Simulation summary

Q: What does PBE+D3(BJ) give for Ag$_3$Ca$_3$AsP$_2$ (P$\bar{6}$) (remark: doubtful: it includes the strain energy of another functional's geometry)?
A: The formation energy is -0.8 eV/atom.

Task: estimate the PBE+D4 result for the (010) surface of α-Bi2O3 (P21/c) (4.0 Å film) (remark: doubtful: it includes the strain energy of another functional's geometry).
Answer: surface energy 0.5 J/m2

Task: estimate the PET-OMat-S (machine-learned potential) result for a bismuth substitutional on tellurium (Bi$_{Te}$) in SnPbSeTe (R3m) (on 1 of 7 sublattice sites).
Answer: substitution energy 1.2 eV

Task: estimate the PW91 result for B1 SiC.
Answer: density of states within about 0.2 eV of the Fermi level 0.149 states/eV per atom